Simulation summary

Calculations on interstitial carbon in the asymmetric Σ17 (1 -5 5)/(-7 -1 1) boundary with 61.9° misorientation in fluorite-structured CoSi₂ (MLIP stability rank 1/107 (rank 1 most stable), solute coverage 0.99 atoms/nm²) with RPBE (remark: not checked against measurements; may depend on the cell's size) yield a segregation energy relative to the most stable site in bulk CoSi₂ (negative if bound) of -0.69 eV.
Calculations on the gas-phase dissociative ionization e⁻ + BCl2(NEt2) → BCl2⁺ + NEt2 + 2 e⁻ with CCSD(T)//ωB97X-D3(BJ) (remark: not checked against measurements) yield a thermochemical reaction threshold ΔE(0 K) of 12.76 eV.
With HSE, we obtain for a Sc dopant on a Hf site complexed with an O vacancy (ScHf–VO) in ordered Hf₀.₅Zr₀.₅O₂ (Pc, no. 7) (at an O site coordinated by 2 Hf and 1 Zr (mean distance 2.11 Å), magnetic moment 1 μB in charge state 0 and 0 μB in charge state -1, metastable configuration in charge state -1) (remark: such values missed their lab check) a Franck–Condon relaxation energy in charge state 0 after a vertical transition from charge state -1 of 0.92 eV, a Huang–Rhys factor S for relaxation in charge state 0 from the geometry of charge state -1 of 24, an effective harmonic phonon energy of the q = 0 potential energy curve in the 0/-1 configuration coordinate diagram of 31 meV, a Franck–Condon relaxation energy in charge state -1 after a vertical transition from charge state 0 of 0.83 eV, a Huang–Rhys factor S for relaxation in charge state -1 from the geometry of charge state 0 of 22 and an effective harmonic phonon energy of the q = -1 potential energy curve in the 0/-1 configuration coordinate diagram of 30 meV.
Calculations on Sn solutes at the symmetric Σ11 (113)[1-10] tilt boundary in fcc Rh (taking the place of rhodium atoms, 8.35 solute atoms per square nanometre) with r2SCAN + Landauer transport (remark: this method missed its lab check on pure metals' clean boundaries; may not be converged) yield an additional specific resistance due to the solute of 0.564 fΩ m², a RA product of 0.758 fΩ m², a ⟨R⟩, average electron reflection probability of 64.1 % and a ballistic Landauer conductance per unit area of 0.8456 ×10¹⁵ S/m².
With LAK on r2SCAN geometries, we obtain for a Zn atom (bonded to 4 O; 3.04 Å from the defect) at interstitial H (charge +1; as a hydroxyl; nearest metals Zn at 2.3 Å, Zn at 2.4 Å, Zn at 2.6 Å, In at 2.8 Å and Zn at 3.0 Å) in amorphous In-Ga-Zn-O (In:Ga:Zn = 5:1:3) (remark: such values missed their lab check; a learned potential made the glass; the sign means little, as η is near 1) a C_Q(⁶⁷Zn) of -13.8 MHz.
Calculations on a C atom (bonded to 2 H, O and C; one of 4 alike) of intact adsorbed Si(OEt)4 on distorted cubic TaN(100) without adsorbates (adsorbed at a surface density of 0.65 × 10¹⁴ per cm²) with r2SCAN ΔSCF on r2SCAN+rVV10 geometries (remark: its lab check passed, but had no case like this; the thin slab distorts; the surface is metastable, as it has a lower form; the slab is probably too thin, so it may be 0.4 eV off; the hole is probably overscreened in this small cell) yield a C 1s core-level binding energy (CLBE, Fermi-level reference, aligned to one measured peak) of 287.48 eV.
With rev-vdW-DF2, we obtain for the reaction Al(CH3)2(Cp)* → Al(CH3)2* + (Cp)* on Al-terminated D023-ZrAl3(110) (remark: the barrier may be far too high, as the path may not begin at the reactant's lowest pose) a stretched Al-C bond length in the TS geometry (bond breaking) of 2.40 Å, a ν_imag of the transition state (magnitude, slab frozen) of 82 1/cm, a Bader charge on the adsorbate in the transition state (net) of -1.11 e and a zero-point energy contribution to the forward activation barrier of -0.03 eV.
Calculations on the band of the antisymmetric C-H stretch of CH3 bonded to Si (the higher in wavenumber of 2 such; 2 modes per cell) at the reacting site after the step SiMe3(NMe2) → SiMe3* + NMe2* on bare Al(111) (1.1 nm² cell) with GGA-PBEsol (remark: the product may have lower forms) yield an average length of the bonds undergoing the stretching vibration of 1.103 Å.
Calculations on the ligand transfer F* + AlCl(CH3)2 → CH3* + AlFCl(CH3), which hands CH3 to a top Zr atom (originally bonded to 5 F and 3 O; already with 1 CH3 in place of as many F) on fluorinated (-111) surface of monoclinic ZrO₂ with 18.0 F atoms per nm² (1.33 nm² supercell) with HSE06-D3(BJ)//r2SCAN+rVV10 (remark: not checked against measurements; the starting surface has a lower form; the surface is metastable, as it has a lower form) yield an adsorption energy before reaction (negative if bound) of -1.69 eV and an energy change of reaction, separated reactants to products after desorption of 0.60 eV.
Calculations on interstitial Au in BN (F-43m) with r2SCAN with HSE06 band edges (remark: a lower state may be missing; spin-orbit coupling matters here, and is left out; less sure for a partly filled d or f shell; a charge may not be stable; an unsure finite-size correction; the host's gap may be too narrow; the guest may have taken a host atom's site) yield a triple donor level (+3/+2) above Ev of 0.12 eV and a triple donor level (+3/+2) below Ec of 5.67 eV.
Calculations on gaseous Ir(OH)2 (name: dihydroxoiridium) with binary-encounter-Bethe (BEB) theory on G0W0 levels//ωB97X-D3(BJ) (remark: not checked against measurements; a ground state's spin is unsure; spin-contaminated) yield a maximum total electron ionization cross section σ_max of 11.0 Å² and an electron kinetic energy at the ionisation cross-section peak (E_peak) of 79 eV.
Calculations on solute Ir atoms in cubic rhodium aluminide (Pm-3m, no. 221) (element-rich limits at μi = μi(pure element) or where a vacancy formation energy reaches zero, other compounds neglected) with PBEsol on r2SCAN geometries (remark: the same calculation in r2SCAN missed its lab check) yield an equilibrium activation energy for diffusion by the Rh vacancy mechanism, relative to its most stable site (Rh-rich limit) of 6.11 eV and a Q (V_Rh mechanism, equilibrium, Al-rich, from the most stable site) of 4.17 eV.